Formula & Symmetry & Method & Result \\
\hline
Pd3GeBi2 & Cmc21, No. 36 & r2SCAN meta-GGA & ρλ along the worst axis 37.0 ×10⁻¹⁶ Ω m² \\
Mg5Zn4Ga & P4/mmm, No. 123 & r2SCAN meta-GGA & ρλ along the worst axis 10.0 ×10⁻¹⁶ Ω m² \\
K2CoBr6 & R-3m, No. 166 & r²SCAN+U+rVV10 & ρλ along the worst axis 50.8 ×10⁻¹⁶ Ω m²; spin polarization of the current 92 % \\
Dy5Tl3 & P63/mcm & r2SCAN meta-GGA & ρλ along the worst axis 39.3 ×10⁻¹⁶ Ω m² \\
V4AuC2As & P-6m2, No. 187 & r2SCAN meta-GGA & ρλ along the worst axis 18.3 ×10⁻¹⁶ Ω m²; spin polarization of the current -1 % \\
SrCu4Ga2 & I4/mcm, No. 140 & r2SCAN meta-GGA & ρλ along the worst axis 16.9 ×10⁻¹⁶ Ω m² \\
La3Y2Ir2 & C2/m, No. 12 & r2SCAN meta-GGA & ρλ along the worst axis 31.4 ×10⁻¹⁶ Ω m² \\
La4PTe3 & I4/mmm, No. 139 & r²SCAN+rVV10 & ρλ along the worst axis 34.3 ×10⁻¹⁶ Ω m² \\